First-principles data

We ran MACE-MPA-0 (machine-learned potential) on Np4AsP3 (Im-3m) (remark: doubtful: the cell and its end members may not have kept one structure) and found that its mixing enthalpy with respect to Pm-3m NpAs and Pm-3m NpP is 13.06 meV/atom.